Simulation summary

Calculations on H₂GaCl₅ [P1] with DFT-LDA yield a hole mass (harmonic mean over directions) of 1.450 m_e.
Calculations on Be₂Ge₂P₃Sb [C2] with TASK yield a hole mass (harmonic mean over directions) of 0.209 m_e.
With r²SCAN+rVV10, we obtain for Sb₂Se₃S [Cm] a hole mass (harmonic mean over directions) of 0.362 m_e.
Calculations on ScAcSeO₆ [P312] with mTASK yield a hole mass (harmonic mean over directions) of 1.276 m_e.
Calculations on YLa₂F₃Br₆ [C2/m] with rev-vdW-DF2 (remark: doubtful) yield a hole mass (harmonic mean over directions) of 1.837 m_e.
With r²SCAN+rVV10, we obtain for Hg₄PbSe₅ [Imm2] a hole mass (harmonic mean over directions) of 1.634 m_e.
With r2SCAN meta-GGA, we obtain for PdAs2 [C2/c] a hole mass (harmonic mean over directions) of 0.242 m_e.
With r2SCAN meta-GGA, we obtain for Cd₃PbSeTe₃ [Pmm2] (remark: doubtful) a hole mass (harmonic mean over directions) of 0.922 m_e.
With DFT (PBEsol), we obtain for ZnMg₄O₅ [I4/m] (remark: doubtful) a hole mass (harmonic mean over directions) of 2.360 m_e.
Calculations on InGa2Al2Sb5 [I-4m2] with r2SCAN meta-GGA yield a hole mass (harmonic mean over directions) of 0.113 m_e, a shear modulus (Hill average) of 30.55 GPa, a Young's modulus (Hill average) of 76.79 GPa, an elastic constant C11 of 99.02 GPa and an elastic constant C12 of 20.40 GPa.
Calculations on CdLiRbS₂ [P3m1] with DFT (PBEsol) yield a hole mass (harmonic mean over directions) of 0.646 m_e, a shear modulus (Hill average) of 20.20 GPa, a Young's modulus (Hill average) of 51.05 GPa, an elastic constant C11 of 63.86 GPa and an elastic constant C12 of 24.38 GPa.
Calculations on CsNaTeBr4Cl2 [C2] with r2SCAN meta-GGA (remark: doubtful) yield a hole mass (harmonic mean over directions) of 5.976 m_e.